{"formula": "Fe2ZnSi", "sg": "P4/mmm", "case": "+3% uniaxial strain along [001]", "xc": "PET-OMat-S (machine-learned potential)", "energy relative to the unstrained structure [meV atom⁻¹]": 2.485, "axial stress under uniaxial loading (tensile positive) [GPa]": 2.256}